| Compound | Space group | System | Theory | Remark | Result |
|---|---|---|---|---|---|
| a-Rh20Al80 | - | melt-quenched | r2SCAN on PBEsol geometries | a learned potential made the glass | density of states at the Fermi level 0.28 states/(eV atom) |
| W | Im-3m, cubic | free-standing (110) nanofilm (thickness 1.12 nm), 5 atomic layers | PBEsol on rescaled r2SCAN geometries | - | density of states at the Fermi level 0.700 states/(eV atom) |
| CuAl2 | I4/mcm | free-standing 0.57 nm thick (110) film, 5 atomic layers, both faces Al-terminated and cut 1.35 Å above the next Al layer, with 4.9 O atoms/nm² adsorbed in an ordered layer on the top face | PBEsol on rescaled r2SCAN geometries | - | density of states at the Fermi level (per atom of the conductor) 0.256 states/(eV atom) |
| ScAl3 | Pm-3m, cubic | N atoms randomly occupying interstitial sites, 12.0 per 100 lattice sites | r2SCAN on PBEsol geometries | - | density of states at the Fermi level 0.32 states/(eV atom) |
| RuSi | Pm-3m | free-standing 0.48 nm diameter [110] nanowire, 6 atoms per repeat, as Ru3Si3 | RPBE on rescaled r2SCAN geometries | - | density of states at the Fermi level (broadened, with the Fermi level inside its gap) 0.239 states/(eV atom) |
| Al2Lu | Fd-3m | randomly placed Al vacancies, 5.9 per 100 lattice sites, or 9% of the Al sites | r2SCAN on PBEsol geometries | - | density of states at the Fermi level 0.60 states/(eV atom) |
| TaN | P-6m2 | free-standing 1.78 nm thick (10-10) film, 14 atomic layers, unlike faces with the top one Ta-terminated | PBEsol + non-self-consistent spin-orbit coupling on rescaled r2SCAN geometries | - | density of states at the Fermi level 0.274 states/(eV atom) |
| V3Si | Pm-3n, cubic | randomly distributed substitutional Si on V sites, 6.2 per 100 lattice sites, or 8% of the V sites | GGA-PBEsol | - | density of states at the Fermi level 0.94 states/(eV atom) |
| Ru | P6_3/mmc, hexagonal | free-standing (0001) nanofilm (thickness 0.64 nm), 3 atomic layers, with 7.9 N atoms/nm² adsorbed in an ordered layer on the top face | r²SCAN | - | density of states at the Fermi level (per atom of the conductor) 1.14 states/(eV atom) |
| PtSi | Pnma | free-standing 0.62 nm diameter [001] nanowire, 12 atoms per repeat, as Pt6Si6 | r²SCAN | partly reconstructed from the ideal cut | density of states at the Fermi level (broadened, with the Fermi level inside its gap) 0.105 states/(eV atom) |
| AlPd | P2_13, cubic | random substitution of palladium by aluminum, 6.2 per 100 lattice sites, or 12% of the Pd sites | GGA-PBEsol | - | density of states at the Fermi level 0.26 states/(eV atom) |
| Ta2N | P-3m1, trigonal | random substitution of tantalum by tungsten, 3.0 per 100 lattice sites, or 5% of the Ta sites | LDA on PBEsol geometries | - | density of states at the Fermi level 0.39 states/(eV atom) |
| Mo | Im-3m, cubic | freestanding 2.11-nm-diameter nanowire oriented along the [111] direction, 61 atoms per repeat | PBEsol on rescaled r2SCAN geometries | - | density of states at the Fermi level 0.730 states/(eV atom) |
| AlIr | Pm-3m, cubic | H atoms randomly occupying interstitial sites, 2.8 per 100 lattice sites | GGA-PBEsol | - | density of states at the Fermi level 0.28 states/(eV atom) |
| TiC | Fm-3m, cubic | random substitution of carbon by chlorine, 5.8 per 100 lattice sites, or 12% of the C sites | LDA on PBEsol geometries | - | density of states at the Fermi level 0.27 states/(eV atom) |
| CoSi2 | Fm-3m, cubic | free-standing (111) nanofilm (thickness 0.92 nm), 9 atomic layers, both faces Si-terminated and cut 0.77 Å above the next Co layer | PBEsol on rescaled r2SCAN geometries | - | density of states at the Fermi level 0.839 states/(eV atom) |